Calculations on fredrikssonite (Mg2MnO2(BO3)) with r2SCAN+U and HSE06 yield a static dielectric constant κ of 8.9.
With r2SCAN+U and HSE06, we obtain for FeVO4 (Cmcm) a static dielectric constant κ of 14.5.
Calculations on Ca2 La3 O14 Sb3 (R-3m) with r²SCAN yield a static dielectric constant κ of 16.5.
Calculations on YAM (YAM) with r²SCAN yield a static dielectric constant κ of 13.2.